First-principles data

Calculations on the reaction O-InMe2* + NH3 → O-InMe(NH2)* + CH4 (co-reactant's ligand exchange; following O-H* + InMe3 → O-InMe2* + CH4; the grafted In is bonded to one O and one OH of the surface) on SiO2(101) surface (α-cristobalite) bearing 4.9 OH/nm² as single silanols (surface cell area 1.63 nm²) with HSE06-D3(BJ)//r²SCAN+rVV10 (remark: r2SCAN+rVV10 missed its lab check on barriers) yield a barrier height referenced to the adsorbed state of 1.22 eV, a relative energy of the transition state (zero = separated reactants) of 0.34 eV and a reverse barrier from the adsorbed products of 1.12 eV.